GGA-PBEsol run on PtSSe, Bi substituting for Se in a sheet, 1 in 12 finished: energy of substitution = 1.30 eV
GGA-PBE run on W6Mo (C2/m), (110) surface, 13.0 Å film (remark: doubtful: it includes the strain energy of another functional's geometry) finished: γ_surf = 3.45 J m-2
GGA-PBE run on (100)-oriented Nb1 Si6 W2 surface (C2/m), 16.0 Å thick finished: avg. NN distance rNN = 2.593 Å, slab thickness d between the centres of the outermost atoms = 14.41 Å, minimum nearest-neighbour distance = 2.513 Å
GGA-PBE run on α′-CoFe finished: density of states within about 0.2 eV of the Fermi energy = 0.724 states/eV per atom, Fermi-surface average of vF = 3.818 10⁵ m/s, spin polarisation near the Fermi level = -56.62 %, maximum local spin moment = 2.780 μ_B; vs observed: ordered moment 2.9 μB (for Fe)
GGA-PBEsol run on ordered LaIn0.5Ga0.5O3 (R-3) finished: volume per atom = 12.8 A^3/atom
GGA-PBEsol run on (111)-oriented Cd3 Nb1 surface (Pm-3m), 7.3 Å thick finished: density of states within about 0.2 eV of the Fermi energy = 1.253 states/eV per atom
r²SCAN run on C1 Si5 (P-6m2), B atom occupying a Si lattice site (site 1 of 5), x_B = 10% finished: a-axis lattice constant = 3.433 Å, unit-cell parameter c = 18.01 Å, average distance from the dopant atom to the nearest neighboring atom = 1.666 Å, ΔV_atom/V_atom = -8.174 %
r²SCAN run on (010)-oriented Hf1 N6 Zr5 surface (C2/m), 4.8 Å thick (remark: doubtful: it includes the strain energy of another functional's geometry) finished: γ_surf = 2.88 J m-2